HSE06 on r2SCAN geometries gives a Zn atom (bonded to 5 O; 3.68 Å from the defect) at interstitial H (charge -1; as H on metal; nearest metals In at 1.9 Å, In at 2.2 Å, Ga at 2.6 Å, Ga at 2.6 Å and Zn at 2.8 Å) in InGaZnO4 (amorphous) (remark: such values missed their lab check; a learned potential made the glass; usually not the lowest form at this charge) a quadrupole coupling C_Q of ⁶⁷Zn of 43.1 MHz.